Simulation summary

Ba2Tb2Co4O11 in P2, #3; r²SCAN+U; spin polarisation of current 5 %